Computed values

| compound | symmetry | method | ε1 at 633 nm | optical dielectric constant (imaginary part, 633 nm) |
|---|---|---|---|---|
| LaMg5P4 | P-3m1 | DFT-r2SCAN | 7.9 | 1.4 |
| Ca2Ir2In3 | C2/m | DFT-r2SCAN | -2.7 | 13 |
| ZnSc6Se5 | C2/m | DFT-r2SCAN | -1.7 | 9.8 |
| Li6Au5Zn | C2/m | DFT-r2SCAN | -19 | 9.0 |
| Sr2Pt2Zn3 | C2/m | DFT-r2SCAN | -8.5 | 11 |
| Ag2GaAl2 | P-3m1 | DFT-r2SCAN | -38 | 25 |
| CuAu2ZnAl | P21/m | DFT-r2SCAN | -14 | 20 |
| SrMg5Zn2 | Immm | DFT-r2SCAN | -16 | 16 |